First-principles data

* monoclinic HfO$_2$ [P2$_1$/c], C–Y defect pair ($\mathrm{C_{O}}$–$\mathrm{Y_{Hf}}$), charge +2, spin 1/2, on the O site with 3 Hf at a mean 2.08 Å, about C1 symmetry, nucleus: O with 1 C at 1.37 Å, 1 Hf at 2.12 Å and 1 Y at 2.29 Å, 1.37 Å from the atom with the most spin: PBEsol on HSE06 geometries a$_{iso}$(¹⁷O) -5.67 MHz, axial component of the ¹⁷O hyperfine tensor, (A∥ − A$_{iso}$)/2 -20.9 MHz, ¹⁷O quadrupolar coupling constant C$_Q$ -7.12 MHz, Voronoi spin population of the atom 0.128 electrons